DFT results

Calculations on an ordinary Si-Si bond close to the interface of SiO<sub>2</sub> with Si<sub>0.75</sub>Ge<sub>0.25</sub>(001) coherently strained to Si (1.5 Å from interface 1 on the Si<sub>0.75</sub>Ge<sub>0.25</sub> side, at a site with 1 O and 3 Si nearest neighbours) with HISS (remark: one site in one model; shallow levels aren't counted) yield an equilibrium defect charge state across the full band gap of Si<sub>0.75</sub>Ge<sub>0.25</sub> of 0.00 e.